Task: estimate the B3LYP-D4/C-PCM with no outer waters result for the [CeF4(OH)(H2O)]²⁻ dianion in the aqueous phase (octahedral coordination, spin doublet).
Answer: highest harmonic wavenumber 3861 cm-1